Calculated properties

We ran transition-state theory on r2SCAN+rVV10 (no better than guessing on published processes) on the initial uptake of MoCl5 after the inhibitor (dimethylamino)trimethylsilane (100 Pa; a layer with a one-molecule gap in each cell wherever it stays) on bare molybdenum(110) versus amorphous SiO2, OH coverage 4.1 nm⁻² (precursor at 10 Pa) (remark: this method missed its lab check on sticking probabilities; first steps on ideal surfaces, not a film's selectivity; one patch of a glass that a learned potential made; the slab has a lower form; this approach missed its lab check on selectivity; uptake on Mo(110) may be too high) and found that its log10 of the Mo(110)/SiO2 uptake rate ratio at 250 °C is 6.2.